First-principles data

Within r2SCAN meta-GGA, Ir3Te4 [R-3m] is found to have a density of states N(E) averaged over approximately EF ± 0.2 eV of 0.885 states/eV per atom.
Mg4In3Sn [No. 123] was studied in MS1 (remark: doubtful), where its density of states N(E) averaged over approximately EF ± 0.2 eV equals 0.400 states/eV per atom.
Within r2SCAN meta-GGA, Pt2NiAl3 [No. 115] (8 GPa) is found to have a density of states N(E) averaged over approximately EF ± 0.2 eV of 0.455 states/eV per atom.
Within LAK, V4GaGeC2 [No. 187] is found to have a density of states N(E) averaged over approximately EF ± 0.2 eV of 0.476 states/eV per atom.
Pd6SbTe2 [No. 107] (2.5 GPa) was studied in DFT (PBEsol), where its density of states N(E) averaged over approximately EF ± 0.2 eV equals 0.591 states/eV per atom.
SbP5 [No. 8] was studied in DFT-LDA, where its density of states N(E) averaged over approximately EF ± 0.2 eV equals 0.096 states/eV per atom.
Within HSE06 hybrid DFT, In2Ga2AsSb3 [No. 166] (uniaxially strained by -0.75% along [0001]) (remark: doubtful) is found to have a density of states N(E) averaged over approximately EF ± 0.2 eV of 0.436 states/eV per atom.
Within DFT-LDA, TiNb4 [No. 87] (6 GPa) is found to have a density of states N(E) averaged over approximately EF ± 0.2 eV of 1.569 states/eV per atom.
Nb4W2Mo3 [No. 164] (under biaxial strain of -0.5% in the (0001) plane) was studied in r2SCAN meta-GGA (remark: doubtful), where its density of states N(E) averaged over approximately EF ± 0.2 eV equals 0.544 states/eV per atom.
Sc2C [No. 164] was studied in r2SCAN meta-GGA, where its density of states N(E) averaged over approximately EF ± 0.2 eV equals 0.771 states/eV per atom, its average vF equals 2.211 10⁵ m/s, its C11 equals 194.7 GPa, its C12 equals 61.48 GPa, its C13 equals 14.75 GPa and its C33 equals 153.8 GPa.
Within r2SCAN meta-GGA, Mg2IrZnO6 [No. 146] (sheared by +3% between the [11-20] and [0001] axes) is found to have a density of states N(E) averaged over approximately EF ± 0.2 eV of 0.714 states/eV per atom, a ΔE vs. the undeformed cell of 1.498 meV/atom and a shearing stress (τ) of 1.532 GPa.
HfTi3Si2 [No. 42] was studied in r2SCAN-L, where its density of states N(E) averaged over approximately EF ± 0.2 eV equals 0.475 states/eV per atom.
LuBiO2 [No. 166] was studied in SCAN, where its density of states N(E) averaged over approximately EF ± 0.2 eV equals 0.115 states/eV per atom.
Within AM05, LiY2Cu2 [No. 127] (8 GPa) (remark: doubtful) is found to have a density of states N(E) averaged over approximately EF ± 0.2 eV of 0.739 states/eV per atom.
U2CoPtPb [No. 26] was studied in OFR2, where its density of states N(E) averaged over approximately EF ± 0.2 eV equals 1.722 states/eV per atom, its spin polarization near the Fermi level equals 56.94 % and its maximum site-projected spin moment equals 1.831 μ_B.
Within revTPSS, eta-AuSn4 [No. 68] (sheared by +5.4% between the [001] and [100] axes) is found to have a density of states N(E) averaged over approximately EF ± 0.2 eV of 0.449 states/eV per atom.